formula; case; method; remark; log10 of the W(110)/SiOCH uptake rate ratio at 150 °C; log10 of the W(110)/SiOCH uptake rate ratio at 250 °C; log10 of the W(110)/SiOCH uptake rate ratio at 350 °C
bare W(110) versus methylated amorphous SiO2 (a model of SiOCH), with 2.8 Si-CH3 and 1.4 OH per nm²; initial uptake of tetrakis(dimethylamido)hafnium with no inhibitor, precursor at 10 Pa; transition-state theory on optB88-vdW//r²SCAN+rVV10 (no better than guessing on published processes); "r2SCAN+rVV10 missed its lab check on sticking probabilities; first steps on ideal surfaces, not a film's selectivity; one patch of a glass that a learned potential made; the slab may have a lower form; this approach missed its lab check on selectivity; uptake on SiOCH may be too high; uptake on W(110) may be too high"; 0.0; 0.0; 0.0